Simulation summary

ordinary Si-O bond near the interface of SiO₂ with Si(001), 0.7 Å into the amorphous SiO2 from interface 1, total charge 0, reaction: among the atoms of Si-O + HCl, a step that breaks Cl-H and forms Si-Cl and O-H
functional: HISS + transition-state theory with a kT/h prefactor
remark: one path at one site in one model; a more direct path may be much lower; not checked against measurements
log10 k_f (k_f in s⁻¹, ZPE-corrected) at 125 °C: -10.0
log10 k_f (k_f in s⁻¹, ZPE-corrected) at 400 °C: -0.4
base-10 logarithm of the reverse rate constant (s⁻¹) including zero-point energy at 125 °C: 10.8
base-10 logarithm of the reverse rate constant (s⁻¹) including zero-point energy at 400 °C: 11.9